First-principles data

[r2SCAN] tetragonal ZnTh₂ in I4/mcm: density = 10.89 g/cm³, energy above competing phases = -18 meV/atom, cohesive energy = 4.62 eV/atom, states at Fermi level = 0.92 per eV per atom